Task: estimate the DD-PBE0 on r2SCAN geometries result for an extra Mo atom in amorphous GeSe2 (charge 0, mean over cells) (remark: not checked against measurements; a learned potential made the glass; an electronic state is unsure; the guest binds to a flaw of the glass in some cells; a lower path may be missing).
Answer: barrier to migrate 10 Å from its lowest site 2.63 eV

Task: estimate the HSE06 on r2SCAN geometries result for an interstitial Au atom in amorphous hydrogenated silicon carbonitride, a-SiCN:H, containing 39 at.% H (q = 0, mean over supercells) (remark: not checked against measurements; the glass is a bond-switching model; a lower path may be missing; charge or spin leaves the guest in some cells).
Answer: barrier to migrate 10 Å from its lowest site 1.35 eV

Task: estimate the r2SCAN+rVV10 on r2SCAN geometries result for an extra La atom in amorphous HfO2 (charge +3, mean over cells) (remark: not checked against measurements; a learned potential made the glass; a lower path may be missing).
Answer: barrier to migrate 10 Å from its lowest site 5.96 eV

Q: What does DFT-r2SCAN give for an extra Zn atom in amorphous La2O3 (charge +2, mean over cells) (remark: not checked against measurements; a learned potential made the glass)?
A: The barrier to migrate 10 Å from its lowest site is 2.12 eV.

Task: estimate the DFT-r2SCAN result for an added lanthanum atom in borosilicate glass with B:Si = 4:15 (q = +1, mean over supercells) (remark: not checked against measurements; the glass is a bond-switching model; a lower path may be missing; an electronic state is unsure).
Answer: barrier to migrate 10 Å from its lowest site 2.35 eV

Q: What does PBEsol on r2SCAN geometries give for an Nb atom inserted into amorphous InGaZnO4 (q = +5, mean over supercells) (remark: not checked against measurements; a learned potential made the glass; a saddle is unconfirmed; a lower path may be missing)?
A: The barrier to migrate 10 Å from its lowest site is 4.60 eV.

Q: What does DD-PBE0 on r2SCAN geometries give for an K atom inserted into amorphous SnO2 (q = +1, mean over supercells) (remark: not checked against measurements; a learned potential made the glass)?
A: The barrier to migrate 10 Å from its lowest site is 3.74 eV.

Q: What does HSE06 on r2SCAN geometries give for an W atom inserted into amorphous Zr2Al2O7 (q = +5, mean over supercells) (remark: not checked against measurements; a learned potential made the glass; a saddle is unconfirmed; a lower path may be missing)?
A: The barrier to migrate 10 Å from its lowest site is 8.05 eV.

Q: What does DD-PBE0 on r2SCAN geometries give for an Rh atom inserted into amorphous As2Se3 (q = 0, mean over supercells) (remark: not checked against measurements; a learned potential made the glass; a lower path may be missing; the guest binds to a flaw of the glass in some cells)?
A: The barrier to migrate 10 Å from its lowest site is 1.85 eV.

Task: estimate the PBEsol on r2SCAN geometries result for an isolated Ir atom dissolved in a-SiOₓ of composition x = 1.5 (q = 0, mean over supercells) (remark: not checked against measurements; the glass is a bond-switching model; may be too low, as a lower state was found).
Answer: barrier to migrate 10 Å from its lowest site 3.55 eV

Q: What does r2SCAN+rVV10 on r2SCAN geometries give for an extra gallium atom in compacted amorphous SiO2 (q = +1, mean over supercells) (remark: not checked against measurements; the glass is a bond-switching model)?
A: The barrier to migrate 10 Å from its lowest site is 1.61 eV.

Task: estimate the r2SCAN+rVV10 on r2SCAN geometries result for an extra Pt atom in hydrogenated amorphous silicon nitride (SiN:H) with 20% H (charge 0, mean over cells) (remark: not checked against measurements; the glass is a bond-switching model).
Answer: barrier to migrate 10 Å from its lowest site 3.40 eV

Q: What does DD-PBE0 on r2SCAN geometries give for an extra Rh atom in amorphous CaMgSi2O6 (charge +1, mean over cells) (remark: not checked against measurements; a learned potential made the glass; a lower path may be missing)?
A: The barrier to migrate 10 Å from its lowest site is 2.08 eV.

Task: estimate the DD-PBE0 on r2SCAN geometries result for an Ir atom inserted into amorphous Zr2Al2O7 (q = +1, mean over supercells) (remark: not checked against measurements; a learned potential made the glass; a lower path may be missing).
Answer: barrier to migrate 10 Å from its lowest site 3.94 eV

Q: What does HSE06 on r2SCAN geometries give for an Au atom inserted into amorphous HfSiO4 (q = +1, mean over supercells) (remark: not checked against measurements; a learned potential made the glass; a lower path may be missing)?
A: The barrier to migrate 10 Å from its lowest site is 1.32 eV.

Q: What does r2SCAN+rVV10 on r2SCAN geometries give for an extra Al atom in amorphous SiO2 of low density (charge 0, mean over cells) (remark: not checked against measurements; the glass is a bond-switching model; a saddle is unconfirmed)?
A: The barrier to migrate 10 Å from its lowest site is 1.95 eV.

Task: estimate the r2SCAN+rVV10 on r2SCAN geometries result for an Co atom inserted into amorphous ZrO2 (q = +1, mean over supercells) (remark: not checked against measurements; a learned potential made the glass).
Answer: barrier to migrate 10 Å from its lowest site 2.13 eV

Task: estimate the r2SCAN+rVV10 on r2SCAN geometries result for an interstitial Cs atom in porous organosilicate glass (SiCOH) with two methyls per three Si atoms (q = +1, mean over supercells) (remark: not checked against measurements; the glass is a bond-switching model; a saddle is unconfirmed).
Answer: barrier to migrate 10 Å from its lowest site 0.62 eV

Task: estimate the PBEsol on r2SCAN geometries result for an excess Zn atom in borophosphosilicate glass with B/Si = 3/14 and P/Si = 2/14 (q = 0, mean over supercells) (remark: not checked against measurements; the glass is a bond-switching model).
Answer: barrier to migrate 10 Å from its lowest site 1.90 eV

Task: estimate the DD-PBE0 on r2SCAN geometries result for an Co atom inserted into amorphous MgSiO3 (q = +1, mean over supercells) (remark: not checked against measurements; a learned potential made the glass).
Answer: barrier to migrate 10 Å from its lowest site 1.71 eV